Calculated properties

| Formula | Functional | Volume change on adding the dopant [Å^3] | Residual energy after dopant removal [eV] | Absolute residual ΔV after dopant removal [Å^3] |
|---|---|---|---|---|
| phosphorus incorporated in the film on the silicon site surrounded by 8 titanium and 1 silicon atoms (site 11) in sample 14 of silicon contacted with amorphous Ti0.50Si0.50 | r2SCAN meta-GGA | -1.52 | -0.00031 | 0.041 |